DFT results

At the DFT-PBE level, As2BaHgSr in P3m1 (remark: doubtful) shows a density of states N(E) averaged over approximately E_F ± 0.2 eV of 0.095 states/eV per atom.
At the PBE+D3(BJ) level, MoSbF in P-6m2 shows a density of states N(E) averaged over approximately E_F ± 0.2 eV of 0.787 states/eV per atom, a spin polarization ratio near the Fermi energy of 47.89 % and a highest spin moment of any atom of 1.680 Bohr magnetons.
At the WC level, CdPbTi2 in Pmmm shows a density of states N(E) averaged over approximately E_F ± 0.2 eV of 0.831 states/eV per atom, a mean magnitude of the group velocity on the Fermi surface of 3.121 10⁵ m/s, an isotropic shear modulus μ (Hill approximation) of 48.09 GPa, an E_VRH of 124.6 GPa, a ν (Hill average) of 0.296 and a longitudinal wave speed c_L in a polycrystal of 4.299 km s⁻¹.
According to r2SCAN+rVV10, BaCaNb2O6 in P4/mmm (-3% biaxial strain in the (001) plane) (remark: doubtful) has a density of states N(E) averaged over approximately E_F ± 0.2 eV of 0.237 states/eV per atom.
At the RPBE level, C2MoTa in R-3m shows a density of states N(E) averaged over approximately E_F ± 0.2 eV of 0.450 states/eV per atom and a mean magnitude of the group velocity on the Fermi surface of 5.625 10⁵ m/s.
At the DFT-PBEsol level, Au4S4Ti in I-42m (remark: doubtful) shows a density of states N(E) averaged over approximately E_F ± 0.2 eV of 0.046 states/eV per atom.
According to rSCAN, PtSi2Zr in Pmc21 has a density of states N(E) averaged over approximately E_F ± 0.2 eV of 0.469 states/eV per atom.
At the DFT-PBEsol level, Al2Ni3Ti3 in Pm (+2% biaxial strain in the (001) plane) shows a density of states N(E) averaged over approximately E_F ± 0.2 eV of 0.948 states/eV per atom, an energy relative to the unstrained structure of 5.807 meV per atom and an average in-plane normal stress (+ tensile, − compressive) of 3.267 GPa.
According to DFT-PBEsol, Hf3Nb3C4 in P3m1 has a density of states N(E) averaged over approximately E_F ± 0.2 eV of 0.587 states/eV per atom.
At the DFT-r2SCAN level, Tl3Pb in P63/mmc shows a density of states N(E) averaged over approximately E_F ± 0.2 eV of 0.469 states/eV per atom.
At the optB88-vdW level, HfTiSi2 in Pmc21 (-1.2% uniaxial strain along [100]) shows a density of states N(E) averaged over approximately E_F ± 0.2 eV of 0.288 states/eV per atom.
According to DFT-PBEsol, MoSe4Ta in P-6m2 has a density of states N(E) averaged over approximately E_F ± 0.2 eV of 0.438 states/eV per atom.